{"compound": "Ag2H3N11", "space_group": "No. 14", "method": "r2SCAN", "number of electrons in occupied 4d states per Ag atom": 9.8, "mean energy of the filled silver 4d states measured from the valence band edge [eV]": -2.05, "number of electrons in occupied 2p states per N atom": 2.8, "mean energy of the filled nitrogen 2p states measured from the valence band edge [eV]": -4.64, "number of electrons in occupied 1s states per H atom": 0.4, "mean energy of the filled hydrogen 1s states measured from the valence band edge [eV]": -7.38}
{"compound": "Mn2Pd8As", "space_group": "P4/mmm", "method": "r2SCAN", "average Bader charge of Mn [e]": 0.97, "average Bader charge of Pd [e]": -0.27, "average Bader charge of As [e]": 0.22}